Simulation summary

r2SCAN+rVV10 gives the reaction N-H* + N-InMe2* → (N)2InMe* + CH4 (later ligand exchange; following N-H* + InMe3 → N-InMe2* + CH4; the grafted In is bonded to one N and two NH2 of the surface) on NH2/NH-terminated β-Si3N4(0001) (6.0 and 6.0 nm⁻², respectively) (1.50 nm² supercell) (remark: not checked against measurements) a reaction energy (to the separated products) of -0.20 eV, a reaction energy (to the adsorbed products, before desorption) of -0.35 eV and a desorption energy of the gaseous product of 0.15 eV.
optB86b-vdW on r2SCAN geometries predicts that a Ni_V center in hexagonal vanadium nitride (VN) in P-6m2, no. 187 (remark: not checked against measurements) has a solution energy (against bulk Ni and bulk V) of 3.94 eV.
PBEsol on HSE06 geometries gives a Ga_Mg center in magnesium oxide (MgO) (charge 0, spin 1/2, about Oh symmetry, nucleus: Mg with 6 O at 2.10 to 2.11 Å, 2.99 Å from the atom with the most spin, mean of 12 alike) (remark: this charge is never the stable one; the isotropic part lacks core polarization) an isotropic ²⁵Mg hyperfine coupling a of -1.78 MHz and an axial ²⁵Mg hyperfine coupling b (A∥ = a + 2b) of -0.08 MHz.
HSE06 ΔSCF on r2SCAN+rVV10 geometries predicts that a C atom (in CH4GaO; bonded to 3 H and Ga) of the adsorbed product of the step O-GaMe2* + H2O → O-GaMe(OH)* + CH4 (earlier: GaMe3 binds at O-H and loses Me as CH4) on hydroxylated (111) surface of bixbyite-type In2O3 with a bridging OH coverage of 3.4 nm⁻² (surface coverage 0.56 nm⁻²) (remark: its lab check passed, but had no case like this; the product may have lower forms) has a core-level C 1s binding energy (from the vacuum level of the adsorbate-free surface, calibrated to one measured line) of 288.44 eV.
r2SCAN-D4//ωB97X-D3(BJ) predicts that the gas-phase dissociation Cu(acac)(C2Me2) → Cu(C2Me2) + acac (C2Me2: 2-butyne, acac: acetylacetonato) (remark: not checked against measurements) has a bond dissociation energy at 0 K of 4.78 eV.
r2SCAN+rVV10 predicts that the band of the bend of OH bonded to Si (the higher in wavenumber of 2 such; one mode per cell) at the reacting site before the step In-O-H* + HfCl4 → In-O-HfCl3* + HCl (earlier: InMe3 binds at O-H and loses Me as CH4, then H2O replaces the grafted group's Me with OH, releasing CH4 (twice)) on (101) surface of α-cristobalite SiO2 with 4.9 Q³ silanols/nm² (cell area 1.6 nm²) (remark: such values missed their lab check in r2SCAN+rVV10) has a harmonic wavenumber of 1045 cm-1.
HSE06 ΔSCF on r2SCAN+rVV10 geometries gives a Cl atom (bonded to 2 Ga of the surface) of reacted ZrCl4 (split into Cl3Zr (on Ga and O) and Cl (on Ga)) on bare β-Ga2O3 (010) surface (surface coverage 0.73 nm⁻²) (remark: not checked against measurements; the surface is metastable, as it has a lower form; other products may be lower) a core-level Cl 2p3/2 binding-energy shift (relative to Cl bonded to Zr in gaseous ZrCl4) of -0.34 eV.
rev-vdW-DF2 gives an ordered monolayer of the amine C12H27N (R-NH2 → RNH2*, R = dodecyl) on bare monoclinic ZrO2(001) (2.48 molecules per nm², 2 per cell) (remark: this kind of calculation missed its lab check; such changes were mostly too negative; the surface may rebuild to a lower form; includes a rearrangement of the surface) a change in work function on coating (the step in the vacuum level, with no band bending) of -1.46 eV.
transition-state theory on r2SCAN+rVV10 gives an isolated Fe adatom on Pt(111) (remark: this method missed its lab check on barriers) a rate per path of hopping in the easiest direction (25 °C) of 4.2e+08 s⁻¹, a rate per path of hopping in the easiest direction (100 °C) of 2.6e+09 s⁻¹, a rate per path of hopping in the easiest direction (250 °C) of 2e+10 s⁻¹ and a rate per path of hopping in the easiest direction (400 °C) of 6.3e+10 s⁻¹.
HSE06 gives monoclinic (P21/c) ZrO2 with Sc on 3.12% of the cation sites and H on 1.56% of the anion sites (stress-free, one quasi-random Zr31ScO63H cell) a mean static permittivity (at fixed strain) of 19.0, a lowest principal static permittivity (at fixed strain) of 16.1, a middle principal static permittivity (at fixed strain) of 19.6 and a highest principal static permittivity (at fixed strain) of 21.1.
r2SCAN on HSE06 geometries predicts that a nearest-neighbor Zr_Hf–Nb_Hf pair in monoclinic hafnium oxide (charge 0, spin 1/2, about C1 symmetry, nucleus: Hf with 7 O at 2.05 to 2.25 Å, 3.45 Å from the atom with the most spin) (remark: hardly checked against measurements for such a metal; the isotropic part lacks core polarization) has an isotropic ¹⁷⁷Hf hyperfine coupling a of 8.01 MHz and an axial ¹⁷⁷Hf hyperfine coupling b (A∥ = a + 2b) of -0.19 MHz.
optB88-vdW//rev-vdW-DF2 predicts that TaI5* → TaI4* + I* on Si-terminated TaSi2(10-12) with 11.8 Si/nm² preadsorbed (surface cell area 1.53 nm²) (remark: the same calculation in rev-vdW-DF2 missed its lab check on clean surfaces' barriers; the saddle has no imaginary mode on a rigid slab; the clean surface was searched harder than the layer; the clean surface's value is doubtful) has an energy of the transition state less that on the clean surface, both relative to the gas of 0.45 eV.
r2SCAN gives Zn2SnO4 (P4122) with 3.12% of the O sites occupied by F (1.5×10²¹ cm⁻³) (periodic array of neutral dopants, site beside 3 Zn and 1 Sn, at the undoped r2SCAN lattice, a competing form, moved to the site beside 2 Zn and 2 Sn, site symmetry 1) (remark: not checked against measurements) an energy relative to the preferred form with site symmetry 1 of 0.25 eV, a mean nearest-neighbor distance of F of 2.282 Å, a shortest nearest-neighbor distance of F of 2.166 Å, a longest nearest-neighbor distance of F of 2.444 Å and a displacement of F from the lattice site of 0.13 Å.
optB86b-vdW gives a bilayer of H-MoSTe (Te-Mo-S from the bottom) on H-MoSTe (S-Mo-Te from the bottom) sliding from AbA BcB to AbA CaC stacking (stacking notation starts at the bottom, capitals mark anions) (remark: the same calculation in r2SCAN+rVV10 missed its lab check; sensitive to the choice of valence shells) a width of a shear domain wall (Frenkel-Kontorova model) of 4.08 nm.
harmonic transition-state theory on r2SCAN+rVV10//rev-vdW-DF2 predicts that the reaction Co(CO)4* → Co(CO)3* + CO* on Si-terminated CoSi2(111) precovered with 2.7 N(CH3)2 per nm² (1.12 nm² cell) (remark: the same calculation in rev-vdW-DF2 missed its lab check on clean surfaces' barriers; may be too fast, as any rise to the separated fragments isn't counted) has a log10 of the forward rate constant in s⁻¹ (200 °C) of 8.7, a log10 of the forward rate constant in s⁻¹ (300 °C) of 9.4, a log10 of the forward rate constant in s⁻¹ (400 °C) of 9.9 and a log10 of the reaction probability per collision from the gas (300 °C, if the layer doesn't block it) of 0.0.
optB86b-vdW on r2SCAN geometries predicts that dissolved Rh in MoSi2 in I4/mmm (rich limits set by the pure elements or spontaneous vacancies, ignoring other compounds) (remark: the same calculation in r2SCAN missed its lab check; may not be converged with the cell's size; this route is in doubt) has an equilibrium activation energy of diffusion by Mo vacancies, from its most stable site (Mo-rich) of 9.12 eV, an equilibrium activation energy of diffusion by Si vacancies, from its most stable site (Mo-rich) of 2.64 eV, an equilibrium activation energy of diffusion by Mo vacancies, from its most stable site (Si-rich) of 7.74 eV and an equilibrium activation energy of diffusion by Si vacancies, from its most stable site (Si-rich) of 5.40 eV.
RPBE//rev-vdW-DF2 gives the reaction Zr(CH3O)(MeCp)2(CH3)* + H* → Zr(CH3O)(MeCp)2* + CH4* on Al-terminated D023-ZrAl3(110) an activation barrier from the separately adsorbed reactants of 0.85 eV.
rev-vdW-DF2 predicts that Sn/Si(100)-p(2×2) (single adatom, clean surface with buckled dimers) (remark: the same calculation in r2SCAN+rVV10 missed its lab check on metal adatoms) has an adsorption energy from the free atom (negative if bound) of -3.315 eV.
r2SCAN+rVV10 gives a Sn atom (in C6H18N3Sn; bonded to 3 N, and to O of the surface) of the adsorbed product of the step O-H* + Sn(NMe2)4 → O-Sn(NMe2)3* + HNMe2 on Ge(100)-(2×1), with one OH and one H on each dimer, and every OH on the same side of the row (coverage 0.78 per nm²) (remark: the product may have lower forms) a shortest bond length Sn-N of 2.00 Å, a longest bond length Sn-N of 2.07 Å, a bond length Sn-O (to the surface) of 1.96 Å and a height above the adsorbate-free surface's top heavy atom of 1.7 Å.
HSE06 gives a nearest-neighbor Mg_Ga–Ca_Ga pair in gallium nitride (GaN) (charge -1, spin 1/2, about Cs symmetry, nucleus: Ca with 4 N at 2.21 to 2.26 Å, part of the defect, 2.23 Å from the atom with the most spin) a quadrupole coupling eQVzz/h of ⁴³Ca of -3.01 MHz, a field-gradient asymmetry η of 0.50, a net spin on the atom (in its Voronoi cell) of 0.047 electrons, a net s spin on the atom (in its PAW sphere) of 0.008 electrons, a net p spin on the atom (in its PAW sphere) of 0.012 electrons and a net d spin on the atom (in its PAW sphere) of 0.029 electrons.
r2SCAN+rVV10 gives HBr-covered hexagonal La2O3(0001) (5.8 HBr per nm², starting from the bare surface) (1.20 nm² surface cell) (remark: a rebuilt layer, which a real surface needn't reach) a shift of the vacuum level from the unmodified surface (against the potential deep in the slab) of 1.60 eV.
RPBE on rescaled r2SCAN geometries predicts that a suspended (11-20)-oriented film, 1.2 nm in thickness, of trigonal Al3Ni2 in P-3m1, no. 164 (number of atomic layers N = 6) has a density of states at the Fermi level of 0.393 states/(eV atom).
LAK on r2SCAN geometries gives a Ga atom (bonded to 4 O at 1.82 to 1.96 Å) in a-Ga-Zn-O (cation ratio Ga:Zn = 1:1) (defect-free, melt-quenched sample 4) (remark: such values missed their lab check; a learned potential made the glass) a quadrupole coupling C_Q of ⁷¹Ga of -28.8 MHz.
r2SCAN ΔSCF on r2SCAN+rVV10 geometries gives a surface Al atom (bonded to 3 N, and to O of the adsorbate; 1.9 Å below the adsorbate-free surface's top heavy atom) beside reacted CO2 (turned into CH2NO2 (with NH2 from the slab, on Al)) on AlN(0001) with three NH2 and one NH3 per four outermost Al atoms, one on each (surface coverage 1.00 nm⁻²) (remark: its lab check passed, but had no case like this; the slab has an unscreened polarization field; the slab's own field lowers the top's lines by roughly 0.55 eV against the substrate's; its calibration, in a metal, may not carry over; other products may be lower) a core-level Al 2p3/2 binding energy (from the vacuum level of the adsorbate-free surface, calibrated to one measured line) of 77.63 eV.
r2SCAN on r2SCAN+rVV10 geometries predicts that a C atom (in a molecule with no bond to the surface; bonded to 3 H and C; one of 12 alike) of intact adsorbed Hf(OtBu)4 on hydroxyl-covered (0001) face of alpha-Al2O3 bearing 15.3 bridged OH groups per square nanometre (surface coverage 0.73 nm⁻²) has a Bader charge of C (ground state) of 0.00 e, a Bader charge of C (with the core hole, counting its charge) of -1.10 e, an adsorbate's gain of Bader electrons with the core hole (which overstates the charge transfer) of 0.05 and a range of the initial-state C 1s shifts over the like atoms (highest less lowest) of 0.24 eV.
ωB97M-V with measured sublimation enthalpies gives the reaction 1/2 [RuCl2(CO)3]2(g) + 2/3 AlH3(N(CH3)3)(g) → Ru(s) + 2/3 AlCl3(g) + 2/3 N(CH3)3(g) + 3 CO(g) + H2(g) (remark: this method missed its lab check) a reaction enthalpy at 298 K of -0.25 eV.
r2SCAN+rVV10 predicts that the reaction H2O → OH* + H* (dissociative adsorption) on Au(111) clean surface (1.16 nm² surface cell) has a zero-point correction to the activation barrier (from the adsorbed state) of -0.15 eV, a zero-point correction to the transition-state energy (relative to the separated reactants) of -0.10 eV, a zero-point correction to the adsorption energy before reaction of 0.05 eV and a zero-point correction to the reaction energy (from the separated reactants to the product) of -0.07 eV.
r2SCAN molecular dynamics gives the recoil ejection of O from the surface of (111) surface of copper, initially bare, with 9.1 oxygen atoms added per square nanometer (momentum imparted along the outward normal to O lying 1.45 Å below the uppermost atom and held to the surface by 4 O-Cu bonds, 0.66 nm² surface cell at 0 K) (remark: not checked against measurements) an outward kinetic energy left to the O once it has escaped (estimated after a recoil of 7.426 eV) of 0.48 eV and an outward kinetic energy left to the O once it has escaped (estimated after a recoil of 8.657 eV) of 2.09 eV.
r2SCAN+rVV10 predicts that a free-standing rutile (P42/mnm) TiO2(110) slab with 6 cation layers ((2×1) surface supercell, unpassivated, 1 Al_Ti + 1 F_O per 38 Å², dopants in the subsurface (second) cation layer) (remark: not checked against measurements) has a shortest distance from Al to F of 4.12 Å and a mean change in the bond vectors far from the dopants of 0.02 Å.
harmonic transition-state theory on r2SCAN+rVV10//rev-vdW-DF2 gives CH3CH(CH3)OH* → CH3CH(CH2)OH* + H* on Cp-precovered Rh(111) (1.9 Cp/nm²) (surface cell area 1.57 nm²) (remark: the same calculation in rev-vdW-DF2 missed its lab check on clean surfaces' barriers; the slab's lower magnetic state isn't used; may be too fast, as any rise to the separated fragments isn't counted) a log10 of the forward rate constant in s⁻¹ (200 °C) of 7.1, a log10 of the forward rate constant in s⁻¹ (300 °C) of 8.0 and a log10 of the forward rate constant in s⁻¹ (400 °C) of 8.7.
optB86b-vdW on r2SCAN geometries predicts that dissolved Re in ZrN in Fm-3m (rich limits set by the pure elements or spontaneous vacancies, ignoring other compounds) (remark: not checked against measurements) has an equilibrium activation energy of diffusion as an interstitial, from its most stable site (Zr-rich) of 6.77 eV and an equilibrium activation energy of diffusion as an interstitial, from its most stable site (N-rich) of 9.59 eV.
r2SCAN gives MgF2 in P42/mnm (rutile-type structure, in shear on (110) along [001], other stresses relaxed) a shortest Mg-F distance (among the unstrained crystal's neighbours, at the highest stress) of 1.9 Å and a longest Mg-F distance (among the unstrained crystal's neighbours, at the highest stress) of 2.13 Å.